## O in fcc Ag at the Σ = 11 symmetric tilt boundary, GB plane (113), rotation axis [1-10], one solute atom per 0.70 nm²
DFT-PBEsol results
remark: only its sign in r2SCAN was checked against measurements
Rice-Wang change in the work of separation per solute atom (negative if embrittling) (solute at its most stable site on either fracture surface): -0.58 eV

## Cu substituting for Si at the coincidence interface of tetragonal MoSi2(110) with Ta-terminated WC-type TaN(0001), one solute atom per 0.71 nm², matched at 4:9 surface cells, rotated by 0.1°, TaN strained by 2.8% and 2.5%
RPBE results
remark: the same calculation in r2SCAN missed its lab check; an idealized interface, with no sites tried inside the TaN; the conductor would break within itself first
Rice-Wang change in the work of separation per solute atom (negative if embrittling) (solute on the MoSi2 fracture surface): 0.03 eV

## Sc at the Σ5 symmetric tilt grain boundary with [001] tilt axis and (210) GB plane in bcc Mo, one solute atom per 0.89 nm²
DFT (r2SCAN) results
remark: only its sign was checked against measurements
Rice-Wang change in the work of separation per solute atom (negative if embrittling) (solute at its most stable site on either fracture surface): -1.10 eV
change in the work of separation per area (solute at its most stable site on either fracture surface): -0.20 J/m²

## Nb at the fcc Cu Σ5 (310)[001] symmetric tilt GB, one solute atom per 0.81 nm²
DFT-PBEsol results
remark: only its sign in r2SCAN was checked against measurements
Rice-Wang change in the work of separation per solute atom (negative if embrittling) (solute at its most stable site on either fracture surface): 0.83 eV

## substitutional Sb on the Si sublattice at the metastable tetragonal MoSi2(110)/O-terminated α-quartz SiO2(0001) coincidence interface, one solute atom per 1.59 nm², matched at 9:7 surface cells, rotated by 19°, SiO2 strained by 4.4% and 4%
RPBE results
remark: the same calculation in r2SCAN missed its lab check; an idealized interface, with no sites tried inside the SiO2; the partner has distorted; the clean interface may be only metastable; the conductor would break within itself first; the fracture surfaces are metastable; the bare oxygen-rich face may have a lower form
Rice-Wang change in the work of separation per solute atom (negative if embrittling) (solute on the MoSi2 fracture surface): -1.64 eV

## Ta substituting for Co at the coincidence interface of Si-terminated CoSi2(111) with Ta-terminated WC-type TaN(0001), one solute atom per 0.86 nm², matched at 7:12 surface cells, rotated by 10.9°, TaN strained by -2.2% and -2.2%
RPBE results
remark: the same calculation in r2SCAN missed its lab check; an idealized interface, with no sites tried inside the TaN; the conductor would break within itself first
Rice-Wang change in the work of separation per solute atom (negative if embrittling) (solute on the CoSi2 fracture surface): 0.90 eV

## Si-site Cu at the coincidence heterointerface of CoSi2(111) (Si termination) with Ru(0001), one solute atom per 0.86 nm², matched at 7:13 surface cells, rotated by 5.2°, Ru strained by 2% and 2%
RPBE results
remark: the same calculation in r2SCAN missed its lab check; an idealized interface, with no sites tried inside the Ru; the conductor would break within itself first
Rice-Wang change in the work of separation per solute atom (negative if embrittling) (solute on the CoSi2 fracture surface): 0.22 eV

## Zr at the Rh(111)/TiN(111) coincidence interface with N-terminated TiN, one solute atom per 1.00 nm², matched at 16:13 surface cells, rotated by 13.9°, TiN strained by -0.4% and -0.4%
DFT-PBEsol results
remark: the same calculation in r2SCAN missed its lab check; an idealized interface, with no sites tried inside the TiN
Rice-Wang change in the work of separation per solute atom (negative if embrittling) (solute on the TiN fracture surface): -0.64 eV

## Ta substituting for Cu at the (112)[1-10] symmetric tilt grain boundary in θ-CuAl2, one solute atom per 0.83 nm²
RPBE results
remark: not checked against measurements; may depend strongly on the coverage; the fracture surfaces are metastable
Rice-Wang change in the work of separation per solute atom (negative if embrittling) (solute at its most stable site on either fracture surface): 0.34 eV

## Ti replacing Ni at the coincidence interface between NiAl(110) and Ru(0001), one solute atom per 0.93 nm², matched at 8:15 surface cells, rotated by 30°, Ru strained by -0.2% and -2.2%
RPBE results
remark: the same calculation in r2SCAN missed its lab check; an idealized interface, with no sites tried inside the Ru; the conductor would break within itself first
Rice-Wang change in the work of separation per solute atom (negative if embrittling) (solute on the Ru fracture surface): 0.51 eV

## Ru at the coincidence interface of Cu(111) with two sheets of 2H-MoS2, one solute atom per 1.04 nm², matched at 19:12 surface cells, rotated by 6.6°, MoS2 strained by -0.2% and -0.2%
r²SCAN+rVV10 results
remark: the same calculation in r2SCAN missed its lab check; an idealized interface, with no sites tried inside the MoS2; includes a transfer of charge that parted faces wouldn't have
Rice-Wang change in the work of separation per solute atom (negative if embrittling) (solute on the MoS2 fracture surface): 3.30 eV
change in the work of separation per area (solute on the MoS2 fracture surface): 0.51 J/m²